Calculated properties

Q: What does v2-sregTM give for the (010) surface of GdSn2 (space group Cmcm) (8.1 Å thick layer)?
A: The magnetic moment is 2.39 Bohr magnetons per atom.

Task: estimate the r²SCAN+D4 result for the (010) surface of ordered In0.25Al0.75P (space group Cm) (3.9 Å thick layer).
Answer: E_vac − E_VBM 6.09 eV

Task: estimate the HSE06 result for a Pt substitutional on Pd (PtPd) (site 2 of 3) in La2Pd4Al3Si (space group P-4m2) (1/16 substitution).
Answer: density of states within about 0.4 eV of the Fermi energy 0.504 states/eV per atom

Q: What does PBEsol give for a Fe substitutional on Ga (FeGa) (next to 4 N) in Ga5AlN4P2 (space group R3) (1/10 substitution)?
A: The net spin magnetic moment per cell is 5 μB and the largest atomic spin magnetic moment is 3.639 μB.

Task: estimate the HISS+SOC result for the (10-11) surface of LaC8 (space group P6/mmm) (9.5 Å thick layer).
Answer: density of states within about 0.2 eV of the Fermi energy 0.187 states/eV per atom

Q: What does r²SCAN give for a P substitutional on N (PN) (next to 6 Ta) in Ta3MoN2 (space group P3m1) (1/8 substitution) (remark: doubtful: the cell may not be fully relaxed)?
A: The density of states within about 0.4 eV of the Fermi energy is 0.540 states/eV per atom.

Q: What does PBEsol give for the (11-20) surface of CsLuTe2 (space group R-3m) (4.4 Å thick layer)?
A: The calculated lowest direct band-gap energy E_dir is 2.142 eV.

Task: estimate the PET-OMat-S (machine-learned potential) result for an atomically thin sheet of PdSnSe4 (space group P2/m) (1L) (remark: doubtful: it includes the strain energy of another functional's geometry).
Answer: ΔE_f -0.31 eV atom⁻¹

Q: What does LDA+U give for a Ga substitutional on Ni (GaNi) in a sheet of Sn2NiF6 (1/4 substitution)?
A: The WF is 4.48 eV.

Q: What does PET-OMat-S (machine-learned potential) give for BaNiGa2 (space group P2_1/m)?
A: The atomic volume is 22.5 Å3/atom.

Task: estimate the r²SCAN result for a neutral Mg-site vacancy (VMg) (site 3 of 4) in Mg4Ni5Sn6 (space group Cm) (45-atom supercell, referenced to the pure elements).
Answer: formation energy 2.08 eV

Q: What does LDA give for Ta3Au2 (space group I4/mmm)?
A: The density of states within about 0.2 eV of the Fermi energy is 0.622 states/eV per atom.

Q: What does r²SCAN+D3(BJ)-ATM give for a sheet of Mo3VSe7Te (space group Cm) (1 layer)?
A: The cleavage energy is 0.36 J/m².

Task: estimate the PET-MAD-S 1.6 (machine-learned potential) result for a neutral Te-site vacancy (VTe) (site 1 of 6) in Cd4Hg3SeTe6 (space group P1) (28-atom supercell, referenced to the pure elements).
Answer: formation energy 1.91 eV

Task: estimate the r²SCAN result for neutral Ga on the As site (GaAs) (next to 1 Ga and 5 In) in In4Ga3As2Sb5 (space group P1) (28-atom simulation cell).
Answer: density of states within about 0.4 eV of the Fermi energy 0.478 states/eV per atom

Q: What does vdW-DF-C09 give for Y2RuF2 (space group I4/mmm)?
A: The density of states within about 0.2 eV of the Fermi energy is 0.220 states/eV per atom.